Zr6N5 (110) in C2/m, No. 12, 13.9 Å thick layer | PBEsol | work function Φ 3.4 eV